Calculated properties

At the BLYP level, a (10-10)-oriented PdAuIn2 surface in P-3m1 (7.3 Å film) shows a DOS within ~0.2 eV of EF of 0.449 states/eV per atom.
According to r²SCAN+SOC, the (111) surface of L12 Pt3Sn in Pm-3m (6.9 Å film) has a DOS within ~0.2 eV of EF of 0.833 states/eV per atom.